Simulation summary

When electron transport in alpha-CdCrO₄ is calculated with HSE06 + spin-orbit coupling, the Seebeck coefficient (1e+18 cm⁻³ doping, 600 K) is -757 uV/K, the Seebeck coefficient (1e+19 cm⁻³ doping, 600 K) is -559 uV/K, the Seebeck coefficient (1e+20 cm⁻³ doping, 600 K) is -363 uV/K and the Seebeck coefficient (1e+21 cm⁻³ doping, 600 K) is -182 uV/K.
When CaLa₄Si₃O₁₃ in P6₃ (at 300 K) is calculated with r2SCAN meta-GGA, the phonon frequency at 50% of cumulative κ_lat (grain size 100 nm) is 54 cm-1 and the phonon frequency at 90% of cumulative κ_lat (grain size 100 nm) is 193 cm-1.
When Zn₃BeO₄ in Pmn2₁ is calculated with r2SCAN meta-GGA, the wavenumber of the highest-lying longitudinal polar phonon is 811 cm-1.
When Magnéli phase V₆O₁₁ is calculated with r²SCAN+U and HSE06, the ε∞ is 6.82, the ε0 − ε∞ is 18.7, the refractive index is 2.61, the Δn is 0.303, the reflectance in the transparent region below the gap is 0.199 and the electronic dipole polarizability is 27.1 Å³ per formula unit.
When electron transport in RbInW₂O₈ in P3̄m1 is calculated with r²SCAN + spin-orbit coupling (remark: The electrons are so heavy that they may hop rather than move in bands, which the calculation assumes), the max. power factor/τ (T = 300 K) is 11 ×10¹⁰ W/(m K² s), the max. power factor/τ (T = 600 K) is 8.2 ×10¹⁰ W/(m K² s) and the max. power factor/τ (T = 900 K) is 7.0 ×10¹⁰ W/(m K² s).
We ran r2SCAN meta-GGA on MgZrPd₂Bi₂ in I4̄2d and found that its first moment of the normalized magnesium partial phonon density of states is 186 cm-1, its first moment of the normalized zirconium partial phonon density of states is 157 cm-1, its first moment of the normalized palladium partial phonon density of states is 131 cm-1 and its first moment of the normalized bismuth partial phonon density of states is 97 cm-1.
We ran r2SCAN meta-GGA on MgPt(BO₃)₂ in R3̄ and found that its mass-specific isochoric heat capacity at 298 K is 0.440 J g⁻¹ K⁻¹.
We ran HSE06 + spin-orbit coupling on Ag₂CdSiO₄ in I4̄ and found that its thermopower of the undoped material at 600 K assuming DOS-proportional scattering is -1012 uV/K and its thermopower of the undoped material at 900 K assuming DOS-proportional scattering is -704 uV/K.
When calcium titanate-type MgAl₂O₄ (at 600 K) is calculated with r2SCAN meta-GGA, the median mean free path of heat carriers is 5.1 nm, the median speed of heat-carrying phonons is 5.0 km/s and the τ_median of heat-conducting phonons is 0.99 ps.
We ran HSE06 + spin-orbit coupling on La₅GaTe₈ in I4̄ and found that its intrinsic electrical conductivity divided by the relaxation time at 900 K is 0.0014 ×10¹⁸ per Ω m s.
When C₄H₈Cl₂GeO₂ in C2/c is calculated with r²SCAN+rVV10 (remark: without LO-TO splitting), the ω_max(Γ) is 3120 cm-1.
We ran r²SCAN+U on Sr₂MnO₃F in P4/nmm and found that its vibrational Helmholtz energy A_vib at 50 K is 51 meV/atom, its vibrational Helmholtz energy A_vib at 100 K is 49 meV/atom, its vibrational Helmholtz energy A_vib at 200 K is 36 meV/atom, its vibrational Helmholtz energy A_vib at 298 K is 15 meV/atom, its vibrational Helmholtz energy A_vib at 600 K is -89 meV/atom and its vibrational Helmholtz energy A_vib at 1000 K is -284 meV/atom.
When electron transport in AgCuHgSnTe₄ in I4̄ is calculated with r²SCAN + spin-orbit coupling (remark: The undoped crystal's own electrons and holes change the coefficient by 10 μV/K or more up to 10¹⁹ per cm³ at 300 K, up to 10²⁰ at 600 K and up to 10²⁰ at 900 K, and the second set's often at heavier doping and lower temperature too. Those values hang on the overlap, and on giving electrons and holes the same relaxation time. r2SCAN can close a real gap. HSE06 gives these bands a gap of 0.11 eV), the max. power factor/τ (T = 300 K) is 2.6 ×10¹⁰ W/(m K² s), the max. power factor/τ (T = 600 K) is 9.0 ×10¹⁰ W/(m K² s) and the max. power factor/τ (T = 900 K) is 16 ×10¹⁰ W/(m K² s).
When electron transport in SrLaMgNbO₆ in I4̄ is calculated with r²SCAN + spin-orbit coupling, the Seebeck coefficient (1e+18 cm⁻³ doping, 900 K) is -820 uV/K, the Seebeck coefficient (1e+19 cm⁻³ doping, 900 K) is -621 uV/K, the Seebeck coefficient (1e+20 cm⁻³ doping, 900 K) is -423 uV/K and the Seebeck coefficient (1e+21 cm⁻³ doping, 900 K) is -228 uV/K.
We ran r²SCAN+U on TlMnF₄ in C2/c and found that its E above hull is 0.0 meV/atom, its mass density is 6.14 g/cm^3 and its ΔHf (incl. SOC) is -2.541 eV/atom.
We ran r²SCAN+rVV10 on Ag₃(CO₃)₂ in P1̄ (remark: without LO-TO splitting) and found that its ω_max(Γ) is 1503 cm-1.